{"compound": "α-quartz SiO2(0001) with a geminal silanol density of 9.7 nm⁻²", "system": "etch step (*O)SiCl3 + HCl(g) + H2O(g) → *OH + H2O(g) + SiCl4(g) (HCl breaking the last Si-O back bond, with H2O as the proton's relay; once the site has reacted with 1 HCl), simulation cell of 1.44 nm²", "method": "transition-state theory on HSE06-D3(BJ)//r2SCAN+rVV10 with a CCSD(T) cluster correction", "remark": "r2SCAN+rVV10 missed its lab check on barriers; a higher saddle may lie on the way; a proton is already shared or passed in the adsorbed state", "log₁₀[k(25 °C)/s⁻¹] for reaction from the adsorbed complex": -8.0, "log₁₀[k(250 °C)/s⁻¹] for reaction from the adsorbed complex": 1.5, "log₁₀[k(600 °C)/s⁻¹] for reaction from the adsorbed complex": 6.6}